With r2SCAN+rVV10, we obtain for a shorted capacitor of wurtzite Al0.67Sc0.33N (0001) between Pt(111) electrodes (8 cation planes thick, ordered alloy with zigzag chains of the rarer cation, fcc Pt strained to fit the film, abrupt single-domain model, with Mg in place of all the outermost cations at its top interface, polarized away from the top interface) (remark: not checked against measurements) an out-of-plane electric field in the film (negative when opposite to the polarization) of -0.3 MV/cm.
Calculations on H2O(ads) → OH(ads) + H(ads) on the Ru(10-15) surface with RPBE//rev-vdW-DF2 yield an activation energy (Ea) relative to the adsorbed reactant state of 0.69 eV and a transition-state energy relative to the gas-phase reactant of 0.29 eV.
Calculations on a slab model of the monoclinic ZrO2 (-101) surface (P21/c, free-standing, 8 cation layers) (with 3 × (O replaced by 2 F) on each face per 35 Å² cell) with r2SCAN+rVV10 (remark: not checked against measurements) yield a mean bond length of F bound to 2 cations (inside the film) of 2.21 Å and a mean Bader charge of F bound to 2 cations (inside the film) of -0.80 e.
With B2GP-PLYP-D3(BJ)//ωB97X-D3(BJ), we obtain for the reaction SbF5(g) + e⁻ → SbF4⁺(g) + F⁻(g) + e⁻ (remark: not checked against measurements) a thermochemical threshold at 0 K of 10.71 eV.
Calculations on adsorbed CF2 on the O-terminated TiN(111) surface, where O fully occupies the next N layer and every third O carries one H (coverage 1.08 per nm², intact) with rev-vdW-DF2 (remark: not checked against measurements; an idealized termination; at best metastable, as a reacted form is lower in r2SCAN+rVV10) yield an adsorbate binding energy Eb (more negative = stronger binding) of -0.68 eV.
Calculations on the splitting of adsorbed CH into C and H adatoms on Al/Co-terminated CoAl(110) with harmonic transition-state theory on r2SCAN+rVV10//rev-vdW-DF2 (remark: the same calculation in rev-vdW-DF2 missed its lab check on barriers; a lower minimum than the products' lies just after the saddle; the slab's lower magnetic state isn't used) yield a common logarithm of the rate constant of the back reaction in s⁻¹ per site, at 300 °C and unit coverages of 5.2.
Calculations on the gas-phase dissociative ionization e⁻ + AlMe2(SiMe3) → AlMe(SiMe3) + CH3⁺ + 2 e⁻ with ωB97M-V//ωB97X-D3(BJ) (remark: not checked against measurements) yield a thermochemical threshold at 0 K of 13.24 eV.
Calculations on Zn_i in amorphous TiO2 (charge +2, mean over cells) with r2SCAN meta-GGA (remark: a learned potential made the glass) yield a Zn Bader charge, transition-state configuration of migration of 1.30 e, a net spin moment at the transition state of migration of 0 μB, a NN distance of Zn (migration transition state, TS) of 1.80 Å and a transition-state strain energy of the glass matrix for migration of 2.32 eV.
With r2SCAN + Boltzmann transport with a constant mean free path, we obtain for fcc Ir (Fm-3m) (r2SCAN structure) (remark: not checked against measurements) a relative resistivity change in a transverse magnetic field (orbital effect, averaged over three axes, B times mean free path of 100 T nm) of 0.43 %, a relative resistivity change in a transverse magnetic field (orbital effect, averaged over three axes, B times mean free path of 1000 T nm) of 15 %, a longitudinal orbital magnetoresistance Δρ/ρ at Bℓ = 100 T nm, averaged over three axes of 0.15 % and a longitudinal orbital magnetoresistance Δρ/ρ at Bℓ = 1000 T nm, averaged over three axes of 5.9 %.
With B2GP-PLYP-D3(BJ)//ωB97X-D3(BJ), we obtain for gaseous GeH3(iPr) (name: isopropylgermane) (remark: not checked against measurements) a vertical ionization potential of 10.04 eV and an IE_ad of 8.97 eV.
Calculations on the reaction Mg* + 2 HCl(g) + 2 CO(g) → Mg vacancy holding 2 H + MgCl2(CO)2(g) at a top Mg atom (originally bonded to 5 O) on bare MgO(100) (1.41 nm² cell) with rev-vdW-DF2//r2SCAN+rVV10 (remark: not checked against measurements) yield a net reaction energy per atom removed of 0.22 eV.
With RPBE//rev-vdW-DF2, we obtain for HI_ads on rhodium (111) (remark: the same calculation in rev-vdW-DF2 missed its lab check; some starts fell apart, so it may be short-lived) an adsorption energy ΔE_ads (exothermic negative) of -0.15 eV.
Calculations on an ordered monolayer of the thiol C4H10S (R-SH → RS* + H*, R = butyl, H* on a surface anion) on bare monoclinic HfO2(001) (3.79 molecules per nm², 1 per cell) with r2SCAN+rVV10 on rev-vdW-DF2 geometries (remark: this kind of calculation missed its lab check; such changes were mostly too negative) yield a work function change upon coating (vacuum level shift, no band bending) of -1.23 eV.
Calculations on the reaction CH2ClBr(g) + e⁻ → CH2Br⁺(g) + Cl⁻(g) + e⁻ with r2SCAN-D4//ωB97X-D3(BJ) (remark: not checked against measurements) yield a thermochemical threshold at 0 K of 8.44 eV.
With HSE06 + Boltzmann transport with a constant mean free path, we obtain for LaOs2B2 (Fddd) (r2SCAN structure, axes a < b < c) (remark: the same calculation in r2SCAN missed its lab check; the mean Hall coefficient's sign depends on the scattering that is assumed; so anisotropic that a polycrystal's value can lie far from the mean) an ordinary RH (B ∥ a, B → 0, 295 K) of 0.898 ×10⁻¹⁰ m³/C, an ordinary RH at 295 K (H ∥ b, low-field limit, negative if electron-like) of 1.72 ×10⁻¹⁰ m³/C, a low-field ordinary Hall coefficient RH at 295 K for B ∥ c of 1.57 ×10⁻¹⁰ m³/C and an ordinary Hall effect (OHE) coefficient averaged over orientations at 295 K (weak field, negative for electrons) of 1.40 ×10⁻¹⁰ m³/C.
Calculations on the reaction Ru(tmm)(CO)3 → Ru(tmm)(CO)2* + CO* (Ru(tmm)(CO)3 = tricarbonyl(trimethylenemethane)ruthenium) at a full inhibitor layer of acetic acid (bound by AcOH → C2H3O2* + ½ H2; 6.8 per nm²), less one molecule per cell, on clean (0001) surface of cobalt (1.47 nm² cell, gas at 10 Pa) with transition-state theory on rev-vdW-DF2//r2SCAN+rVV10 (remark: not checked against measurements; from a constrained structure, not a true saddle; the inhibitors move aside, over an unknown barrier; the top may be a constrained point on the way into the layer; with estimated vibrations) yield a log10(k/s⁻¹) from the adsorbed state at 250 °C of -9.5.